Calculated properties

LAK run on TiZrCN (space group R3m, no. 160) finished: density of electronic states g(E) within roughly 0.2 eV on either side of the Fermi level = 0.296 states/eV per atom, average band velocity magnitude at EF = 6.726 10⁵ m/s
LDA run on Ag4In3 (space group I4/mmm, no. 139) (remark: doubtful) finished: density of electronic states g(E) within roughly 0.2 eV on either side of the Fermi level = 0.270 states/eV per atom
PBEsol run on PdNiSn6 (space group P-1, no. 2) finished: density of electronic states g(E) within roughly 0.2 eV on either side of the Fermi level = 0.470 states/eV per atom
PBEsol run on A15 V3Ge, shear strain of +2.25% between the [001] and [110] directions finished: density of electronic states g(E) within roughly 0.2 eV on either side of the Fermi level = 1.514 states/eV per atom, total energy per atom referenced to zero strain = 0.413 meV per atom, stress in shear = 0.943 GPa
PBEsol run on TiPtSi2 (space group Pmmm, no. 47), [010] axis strained uniaxially by -1% finished: density of electronic states g(E) within roughly 0.2 eV on either side of the Fermi level = 0.544 states/eV per atom, average band velocity magnitude at EF = 4.546 10⁵ m/s, total energy per atom referenced to zero strain = 0.241 meV per atom, longitudinal stress in uniaxial tension (+) or compression (−) = -0.360 GPa
r2SCAN run on W2CoAg (space group Pmm2, no. 25) finished: density of electronic states g(E) within roughly 0.2 eV on either side of the Fermi level = 0.794 states/eV per atom, average band velocity magnitude at EF = 3.321 10⁵ m/s
r2SCAN run on Cu3AsS4 (space group P-43m), -0.8% biaxial strain in the (001) plane finished: density of electronic states g(E) within roughly 0.2 eV on either side of the Fermi level = 0.261 states/eV per atom, total energy per atom referenced to zero strain = 0.771 meV per atom, average in-plane normal stress (+ tensile, − compressive) = -0.758 GPa
MS-B86bl run on Co5Ga4Al (space group P4/mmm, no. 123), [110] axis strained uniaxially by -0.75% (remark: doubtful: the average over energy may be far from the value at the Fermi level itself, and can even change the other way) finished: density of electronic states g(E) within roughly 0.2 eV on either side of the Fermi level = 0.559 states/eV per atom
PBEsol run on TaPd6Bi (space group P4/mmm, no. 123) finished: density of electronic states g(E) within roughly 0.2 eV on either side of the Fermi level = 0.641 states/eV per atom, arithmetic mean of the Voigt and Reuss shear moduli = 51.97 GPa, isotropic Young's modulus in the Voigt–Reuss–Hill (VRH) scheme = 142.0 GPa, stiffness matrix element C11 = 247.8 GPa, stiffness matrix element C12 = 153.9 GPa, stiffness matrix element C13 = 140.6 GPa
PBEsol+SOC run on Sr4CoAg3 (space group R-3m) (remark: not the ground state) finished: density of electronic states g(E) within roughly 0.2 eV on either side of the Fermi level = 1.210 states/eV per atom, maximum atom-resolved spin moment = 1.367 Bohr magnetons, maximum magnitude of the site-projected orbital moment = 0.280 Bohr magnetons
BEEF-vdW run on WTe3 (space group Cmcm, no. 63), shear strain of +1.8% between the [001] and [100] directions finished: density of electronic states g(E) within roughly 0.2 eV on either side of the Fermi level = 0.406 states/eV per atom, total energy per atom referenced to zero strain = 1.429 meV per atom, stress in shear = 0.941 GPa
vdW-DF-C09 run on TiMo5Ir2 (space group P-4m2, no. 115), [100] axis strained uniaxially by +3% finished: density of electronic states g(E) within roughly 0.2 eV on either side of the Fermi level = 1.063 states/eV per atom
HSE06 run on RbGeO (space group I4/mmm, no. 139) finished: density of electronic states g(E) within roughly 0.2 eV on either side of the Fermi level = 0.147 states/eV per atom
r2SCAN run on CdSnSSe (space group Pmm2, no. 25) finished: density of electronic states g(E) within roughly 0.2 eV on either side of the Fermi level = 0.187 states/eV per atom
PBEsol run on PrTiGe (space group P4/nmm), +0.8% biaxial strain in the (100) plane (remark: doubtful) finished: density of electronic states g(E) within roughly 0.2 eV on either side of the Fermi level = 3.445 states/eV per atom, spin polarization ratio near the Fermi energy = 70.13 %
LDA run on Ti2HfS4Se2 (space group Cm, no. 8) finished: density of electronic states g(E) within roughly 0.2 eV on either side of the Fermi level = 0.159 states/eV per atom
r2SCAN run on CeRu2As2 (space group I4/mmm, no. 139), ε_biax = +2% in the (001) plane finished: density of electronic states g(E) within roughly 0.2 eV on either side of the Fermi level = 1.666 states/eV per atom, spin polarization ratio near the Fermi energy = 67.73 %, maximum atom-resolved spin moment = 0.585 Bohr magnetons
r2SCAN run on CoCu3In4 (space group P4/mmm) finished: density of electronic states g(E) within roughly 0.2 eV on either side of the Fermi level = 0.246 states/eV per atom, spin polarization ratio near the Fermi energy = -0.19 %, maximum atom-resolved spin moment = 1.150 Bohr magnetons
PBEsol run on PdAuSb2 (space group P-3m1, no. 164), at a pressure of 1 GPa finished: density of electronic states g(E) within roughly 0.2 eV on either side of the Fermi level = 0.414 states/eV per atom, average band velocity magnitude at EF = 7.629 10⁵ m/s
r2SCAN+SOC run on CaLaGaGe (space group Amm2, no. 38), in the CaLaGaSi lattice finished: density of electronic states g(E) within roughly 0.2 eV on either side of the Fermi level = 0.397 states/eV per atom, average band velocity magnitude at EF = 3.458 10⁵ m/s
LDA run on SnSTe (space group P3m1, no. 156) finished: density of electronic states g(E) within roughly 0.2 eV on either side of the Fermi level = 0.410 states/eV per atom, average band velocity magnitude at EF = 5.057 10⁵ m/s, relative energy vs. the P2/m polymorph = 37.20 meV per atom
r2SCAN+SOC run on Ca2PtAu (space group Amm2), -1.2% uniaxial strain along [100] finished: density of electronic states g(E) within roughly 0.2 eV on either side of the Fermi level = 0.346 states/eV per atom, average band velocity magnitude at EF = 6.667 10⁵ m/s, total energy per atom referenced to zero strain = 0.608 meV per atom, longitudinal stress in uniaxial tension (+) or compression (−) = -0.568 GPa
r2SCAN+D3(BJ) run on V2PSe2 (space group R-3m, no. 166), in the Ti2PSe2 lattice finished: density of electronic states g(E) within roughly 0.2 eV on either side of the Fermi level = 0.922 states/eV per atom, spin polarization ratio near the Fermi energy = 64.86 %, maximum atom-resolved spin moment = 1.200 Bohr magnetons
PBEsol run on NiSbSe4 (space group C2/m, no. 12) finished: density of electronic states g(E) within roughly 0.2 eV on either side of the Fermi level = 0.617 states/eV per atom